Simulation summary

formula	symmetry	case	method	remark	solute-vacancy binding energy (positive if they attract) [eV]
RhAl	Pm-3m	Nb migration by the vacancy mechanism, on Rh's site, paired with a vacancy of Rh	optB86b-vdW on r2SCAN geometries	not checked against measurements	0.08
purple plague	Fm-3m, cubic	W diffusion via vacancies, on Al's site, paired with a vacancy of Al	RPBE on r2SCAN geometries	not checked against measurements	1.04
tantalum diboride	P6/mmm, hexagonal	Re diffusion via vacancies, on Ta's site, paired with a vacancy of Ta	DFT-r2SCAN	not checked against measurements; the ideal crystal is unstable in this method	0.03
iridium oxide	P42/mnm, tetragonal	Ta diffusion via vacancies, on Ir's site, paired with a vacancy of Ir	DFT-r2SCAN	not checked against measurements	1.09
ruthenium monosilicide	Pm-3m, cubic	Hf diffusion via vacancies, on Si's site, paired with a vacancy of Si	PBEsol on r2SCAN geometries	not checked against measurements	0.16
tantalum nitride	P-6m2, hexagonal	Hf diffusion via vacancies, on Ta's site, paired with a vacancy of Ta	DFT-r2SCAN	not checked against measurements	0.33
Al1 C1 Ta2	P63/mmc, hexagonal	Mo diffusion via vacancies, on Al's site, paired with a vacancy of Al	DFT-r2SCAN	not checked against measurements	-0.06
Ru1 Ti1	Pm-3m, cubic	Nb diffusion via vacancies, on Ru's site, paired with a vacancy of Ru	optB86b-vdW on r2SCAN geometries	not checked against measurements; a structure wasn't relaxed in its final electronic state	-0.09
zirconium diboride	P6/mmm, hexagonal	La diffusion via vacancies, on Zr's site, paired with a vacancy of Zr	DFT-r2SCAN	not checked against measurements; may not be converged with the cell's size	0.02
TaSi2	P6222	Cd migration by the vacancy mechanism, on Si's site, paired with a vacancy of Si	optB86b-vdW on r2SCAN geometries	not checked against measurements	0.13
rhodium silicide	Pnma, orthorhombic	Ni diffusion via vacancies, on Rh's site, paired with a vacancy of Rh, axes b < a < c	PBEsol on r2SCAN geometries	not checked against measurements	0.24
titanium diboride	P6/mmm, hexagonal	Cr diffusion via vacancies, on Ti's site, paired with a vacancy of Ti	PBEsol on r2SCAN geometries	not checked against measurements; may not be converged with the cell's size	0.50
TiN	Fm-3m	In migration by the vacancy mechanism, on N's site, paired with a vacancy of N	PBEsol on r2SCAN geometries	not checked against measurements	0.15
TaC	Fm-3m	La migration by the vacancy mechanism, on Ta's site, paired with a vacancy of Ta	optB86b-vdW on r2SCAN geometries	not checked against measurements	-0.06
Al1 Sc1	Pm-3m, cubic	Bi diffusion via vacancies, on Al's site, paired with a vacancy of Al	DFT-r2SCAN	not checked against measurements	0.44
zirconium nitride	Fm-3m, cubic	Rh diffusion via vacancies, on Zr's site, paired with a vacancy of Zr	PBEsol on r2SCAN geometries	not checked against measurements	0.00